Simulation summary

r2SCAN+rVV10 gives Co_3 on TiN(111) whose next N layer is fully replaced by NH (most stable structure located, not reacted with the substrate) (remark: this method missed its lab check; an idealized termination) a cluster binding energy per atom vs. separated adatoms on the surface (positive = bound) of 0.34 eV and an E_b/n relative to isolated gas-phase atoms (positive = bound) of 3.37 eV.